Computed values

r2SCAN+rVV10 gives Ru_2 on clean Ge(100)-p(2×2) with buckled dimers (lowest-energy configuration found, surface reaction allowed) (remark: an atom lies within the surface; it reacts with the surface, and a lower structure may well be missing) a shortest Ru-Ru distance within the cluster of 2.96 Å, a shortest distance to a surface Ge atom of 2.31 Å, a net Bader charge on the cluster of -0.80 e, a net Hirshfeld spin moment on the cluster of 0.0 μB and an adhesion energy against the free cluster frozen in this shape (positive if bound) of 8.86 eV.

r2SCAN+rVV10 gives an adsorbed Ru5 cluster on the basal plane of monolayer 1T-PtSe2 (lowest-energy non-flat-lying structure) a shortest Ru-Ru distance within the cluster of 2.26 Å, a shortest distance to a surface Se atom of 2.31 Å, a net Bader charge on the cluster of 0.79 e, a net Hirshfeld spin moment on the cluster of 4.3 μB and an adhesion energy against the free cluster frozen in this shape (positive if bound) of 6.43 eV.

r2SCAN+rVV10 predicts that Ru_5 cluster on 1L-MoS2 (most favorable lying-down configuration) has a shortest Ru-Ru distance within the cluster of 2.82 Å, a shortest distance to a surface S atom of 2.15 Å, a net Bader charge on the cluster of 1.28 e, a net Hirshfeld spin moment on the cluster of 3.4 μB and an adhesion energy against the free cluster frozen in this shape (positive if bound) of 8.94 eV.

r2SCAN+rVV10 predicts that a cluster of 5 Ru atoms on the bare TaC(100) surface (lowest-energy non-flat-lying structure) has a shortest Ru-Ru distance within the cluster of 2.47 Å, a shortest distance to a surface C atom of 1.95 Å, a net Bader charge on the cluster of -0.87 e, a net Hirshfeld spin moment on the cluster of 3.7 μB and an adhesion energy against the free cluster frozen in this shape (positive if bound) of 14.22 eV.

DFT (PBEsol) gives a cluster of 6 Ru atoms on the bare RuO2(110) surface (most favorable lying-down configuration) (remark: the slab's magnetism may be an artefact) a shortest Ru-Ru distance within the cluster of 2.28 Å, a shortest distance to a surface O atom of 1.93 Å, a net Bader charge on the cluster of 2.71 e, a net Hirshfeld spin moment on the cluster of 0.0 μB and an adhesion energy against the free cluster frozen in this shape (positive if bound) of 15.05 eV.

r2SCAN+rVV10 gives Ru_3/β-Si3N4(10-10), NH2 density 4.5 nm⁻², NH density 4.5 nm⁻² (lowest-energy non-flat-lying structure) a shortest Ru-Ru distance within the cluster of 2.27 Å, a shortest distance to a surface N atom of 2.23 Å, a net Bader charge on the cluster of -0.07 e, a net Hirshfeld spin moment on the cluster of 5.8 μB and an adhesion energy against the free cluster frozen in this shape (positive if bound) of 2.83 eV.

r2SCAN+rVV10 predicts that a 5-atom Ru nanocluster on a bare rutile TiO2(110) support (most favorable lying-down configuration) (remark: depends on the slab's thickness) has a shortest Ru-Ru distance within the cluster of 2.38 Å, a shortest distance to a surface O atom of 2.07 Å, a net Bader charge on the cluster of 1.20 e, a net Hirshfeld spin moment on the cluster of 1.7 μB and an adhesion energy against the free cluster frozen in this shape (positive if bound) of 7.69 eV.

DFT (PBEsol) predicts that a 2-atom ruthenium cluster supported on bare β-Mo2N(001) (most favorable lying-down configuration) has a shortest Ru-Ru distance within the cluster of 2.46 Å, a shortest distance to a surface N atom of 1.93 Å, a net Bader charge on the cluster of -0.60 e, a net Hirshfeld spin moment on the cluster of 0.0 μB and an adhesion energy against the free cluster frozen in this shape (positive if bound) of 8.60 eV.

DFT (PBEsol) gives a 4-atom Ru cluster on bare cubic TaN(100), distorted (lowest flat-lying form) (remark: a soft, vacancy-free slab, unlike the real crystal) a shortest Ru-Ru distance within the cluster of 2.39 Å, a shortest distance to a surface N atom of 2.04 Å, a net Bader charge on the cluster of -1.13 e, a net Hirshfeld spin moment on the cluster of 0.0 μB and an adhesion energy against the free cluster frozen in this shape (positive if bound) of 12.32 eV.

r2SCAN+rVV10 gives Ru_4 cluster adsorbed on W(110) (most favorable lying-down configuration) a shortest Ru-Ru distance within the cluster of 2.86 Å, a shortest distance to a surface W atom of 2.39 Å, a net Bader charge on the cluster of -2.30 e, a net Hirshfeld spin moment on the cluster of 0.0 μB and an adhesion energy against the free cluster frozen in this shape (positive if bound) of 22.34 eV.

r2SCAN+rVV10 gives a 6-atom ruthenium nucleus on the clean α-MoO3(010) surface (lowest-energy non-flat-lying structure) a shortest Ru-Ru distance within the cluster of 2.24 Å, a shortest distance to a surface O atom of 1.97 Å, a net Bader charge on the cluster of 2.18 e, a net Hirshfeld spin moment on the cluster of 0.0 μB and an adhesion energy against the free cluster frozen in this shape (positive if bound) of 8.18 eV.

r2SCAN+rVV10 predicts that a supported Ru6 cluster on the bare (10-10) facet of ZnO in the wurtzite (B4) structure (most favorable lying-down configuration) (remark: the flat form isn't level) has a shortest Ru-Ru distance within the cluster of 2.25 Å, a shortest distance to a surface O atom of 1.89 Å, a net Bader charge on the cluster of 0.62 e, a net Hirshfeld spin moment on the cluster of 0.0 μB and an adhesion energy against the free cluster frozen in this shape (positive if bound) of 7.80 eV.

r2SCAN+rVV10 predicts that a 3-atom Ru cluster on bare C54-TiSi2(001) (lowest-energy configuration found, surface reaction allowed) (remark: may include a change of the surface itself; it reacts with the surface, and a lower structure may well be missing; the thin slab distorts; the surface is metastable, as it has a lower form) has a shortest Ru-Ru distance within the cluster of 2.61 Å, a shortest distance to a surface Si atom of 2.21 Å, a net Bader charge on the cluster of -3.53 e, a net Hirshfeld spin moment on the cluster of 0.0 μB and an adhesion energy against the free cluster frozen in this shape (positive if bound) of 16.72 eV.

r2SCAN+rVV10 gives a 6-atom Ru cluster on bare WC(0001), ending in W (lowest flat-lying form) a shortest Ru-Ru distance within the cluster of 2.65 Å, a shortest distance to a surface W atom of 2.49 Å, a net Bader charge on the cluster of -2.68 e, a net Hirshfeld spin moment on the cluster of 0.0 μB and an adhesion energy against the free cluster frozen in this shape (positive if bound) of 24.55 eV.

DFT (PBEsol) predicts that a cluster of 3 Ru atoms on the bare RuAl(110) surface (most favorable lying-down configuration) has a shortest Ru-Ru distance within the cluster of 2.39 Å, a shortest distance to a surface Ru atom of 2.36 Å, a net Bader charge on the cluster of -1.35 e, a net Hirshfeld spin moment on the cluster of 0.0 μB and an adhesion energy against the free cluster frozen in this shape (positive if bound) of 12.54 eV.

r2SCAN+rVV10 predicts that Ru(0001)-supported Ru6 cluster (lowest-energy non-flat-lying structure) has a shortest Ru-Ru distance within the cluster of 2.37 Å, a shortest distance to a surface Ru atom of 2.45 Å, a net Bader charge on the cluster of 0.03 e, a net Hirshfeld spin moment on the cluster of 0.7 μB and an adhesion energy against the free cluster frozen in this shape (positive if bound) of 16.40 eV.

DFT (PBEsol) predicts that Ru_5 cluster adsorbed on Rh(111) (lowest-energy non-flat-lying structure) has a shortest Ru-Ru distance within the cluster of 2.38 Å, a shortest distance to a surface Rh atom of 2.47 Å, a net Bader charge on the cluster of 0.57 e, a net Hirshfeld spin moment on the cluster of 1.0 μB and an adhesion energy against the free cluster frozen in this shape (positive if bound) of 12.25 eV.

r2SCAN+rVV10 gives Ru_6 cluster adsorbed on Ag(111) (most favorable lying-down configuration) a shortest Ru-Ru distance within the cluster of 2.26 Å, a shortest distance to a surface Ag atom of 2.62 Å, a net Bader charge on the cluster of 0.10 e, a net Hirshfeld spin moment on the cluster of 4.4 μB and an adhesion energy against the free cluster frozen in this shape (positive if bound) of 9.33 eV.

r2SCAN+rVV10 gives Ru_4 on TiN(111):NH, with NH in all sites of the next N layer (most favorable lying-down configuration) (remark: an idealized termination; the flat form isn't level) a shortest Ru-Ru distance within the cluster of 2.26 Å, a shortest distance to a surface N atom of 1.96 Å, a net Bader charge on the cluster of 0.91 e, a net Hirshfeld spin moment on the cluster of 1.1 μB and an adhesion energy against the free cluster frozen in this shape (positive if bound) of 4.47 eV.

r2SCAN+rVV10 predicts that a 6-atom Ru cluster on Mo(110) (lowest heaped or upright form) has a shortest Ru-Ru distance within the cluster of 2.47 Å, a shortest distance to a surface Mo atom of 2.35 Å, a net Bader charge on the cluster of -2.10 e, a net Hirshfeld spin moment on the cluster of 2.1 μB and an adhesion energy against the free cluster frozen in this shape (positive if bound) of 20.51 eV.